When magnesium hexafluorosilicate in Fm-3m is calculated with DFT-PBEsol, the Poisson's ratio (Hill average) is 0.269, the longitudinal speed of sound in a polycrystal is 7.403 km/s, the transverse speed of sound in a polycrystal is 4.162 km/s and the elastic Debye temperature is 595.5 K. When CdPtF6 in R-3 is calculated with DFT-r2SCAN (remark: doubtful: two programs disagree under PBEsol), the lattice constant a is 5.105 Å. Measurements on it find a = 5.12, c = 14.62 Å (LiSbF6 type, powder). When RhRuSrAs2 in I-4m2 is calculated with DFT-PBEsol (remark: without LO-TO splitting), the highest zone-center phonon is 273 cm-1. When IrLaGeN in P4/nmm is calculated with PET-OMat-S (machine-learned potential) (remark: without LO-TO splitting), the highest zone-center phonon is 632 cm-1.